First-principles data

RuNi₂Pt₂Pd in P4/mmm, +1% (001) biaxial strain / WC / density of states within about 0.2 eV of the Fermi level: 1.544 states/eV per atom / spin polarisation near the Fermi level: -38.38 % / largest spin moment on one atom: 0.550 μB
PdCrSe₄ in P2/m, alternating spin-up and spin-down (010) planes / rev-vdW-DF2 / volume: 20.1 Å³/atom
HfMnIr₂Co₂Ga₂ in P4̄m2 / PET-OMat-S (machine-learned potential) / lowest optical phonon at the zone centre (negative if imaginary): 91.65 cm⁻¹
BaNiTe2O8 in R-3 / GGA-PBEsol (remark: doubtful: the gap is so narrow that the bands may be inverted) / hole mass (harmonic mean over directions): 1.506 m_e
CaAl₂Te₄ in I422, +1% (110) biaxial strain / HSE06 hybrid DFT / calculated band gap: 2.06 eV
La₂PdZnSb₂O₂ in P4̄m2 / r2SCAN meta-GGA / density of states within about 0.2 eV of the Fermi level: 0.257 states/eV per atom
CsCrTe2 in R3m, at 1 GPa / MGGAC / net magnetic moment: 0.75 μB/atom
Ti₂SnN in P6₃/mmc / r2SCAN-L / density of states within about 0.2 eV of the Fermi level: 0.766 states/eV per atom
Mg₂PdO₄ in Cmmm / GGA-PBEsol / hole mass (harmonic mean over directions): 1.865 m_e
Ti₄WC₂N₃ in R3m / GGA-PBEsol / volume: 9.7 Å³/atom
Sr₃CoZnO₆ in R3̄c, ISPIN = 1 / GGA-PBEsol / density of states within about 0.4 eV of the Fermi level: 0.601 states/eV per atom / energy relative to the ferromagnetic start: 105.8 meV per Co atom
Ta2GaC MAX phase in P63/mmc, +2.25% uniaxial strain along [1-100] / MACE-MPA-0 (machine-learned potential) / energy relative to the unstrained cell: 5.924 meV/atom / uniaxial stress, positive in tension: 5.860 GPa